Computed values

orthorhombic La₂GaAl₄Si (space group Amm2, #38) by HSE -> volume 21.4 Å³/atom
cubic Hf₄Co₇Ge₆ (space group Im-3m, #229) by HSE -> density of states within about 0.4 eV of the Fermi level 0.422 states/eV per atom
MgCd4S3Te2 (space group I-4m2), (100) surface, 6.5 Å film by HSE12s -> electron affinity 3.71 eV
Mg6Pt8ZnCd (space group Cmmm) by MACE-MPA-0 (machine-learned potential) -> transverse speed of sound in a polycrystal 2.178 km/s, elastic Debye temperature 288.2 K
hexagonal Co₇Ge₂Si₂ (space group P-6m2, #187), neutral Co(Si), 33-atom cell by GGA-PBEsol -> density of states within about 0.4 eV of the Fermi level 1.102 states/eV per atom, spin polarisation near the Fermi level -28.56 %, net spin moment of the cell 13.46 μB, largest spin moment on one atom 1.672 μB
ZrP₂O₆F₂, neutral V(F) in a sheet, 33-atom cell by r2SCAN+D3(BJ)-ATM (remark: doubtful) -> ionization energy 6.73 eV
trigonal MgAu₂AgAl₂(10-10) slab (space group P-3m1, #164), 11.6 Å film by GGA-PBEsol -> surface energy 1.29 J/m2
CaSnO3 (space group Pnma), (100) surface, 11.4 Å film by HSE -> computed smallest direct gap 3.241 eV
monoclinic Cu₂HgGeSSe₃(010) slab (space group Cm, #8), 4.0 Å film by GGA-PBEsol -> ionization energy 5.63 eV
SrPdMnGe2 (space group I-4m2), (100) surface, 4.3 Å film by HISS -> work function 3.43 eV
tetragonal Pt₉CuZn₂ (space group P4/mmm, #123), Mg(Zn), 1 in 8 by r²SCAN -> lattice constant a 3.887 Å, lattice constant c 11.66 Å, mean distance from the doped site to its 12 nearest neighbours 2.768 Å, change in volume per atom 0.219 %
orthorhombic SrLaAgS₂Te (space group Cmcm, #63), neutral Te(S), 36-atom cell by DD-PBE0 -> computed widest gap near the Fermi level 2.181 eV, computed gap between filled and empty levels 2.181 eV